[PET-MAD-S 1.6 (machine-learned potential)] SrPb5Te6 (C2/m, monoclinic): K_0 = 39 GPa
[PBEsol+D3(BJ)] Na9PTe3 (Pm-3m, cubic): K_0 = 27 GPa